Formula  Case  Method  Remark  ¹⁷O QCC (C_Q) [MHz]
InGaZnO4 in a low-density amorphous state at 5.24 g/cm³  O atom (bonded to 1 In, 1 Ga and 2 Zn at 1.90 to 2.19 Å), sample 5, generated by quenching, no defect introduced  HSE06 on r²SCAN geometries  such values missed their lab check; a learned potential made the glass; the sign means little, as η is near 1  -3.20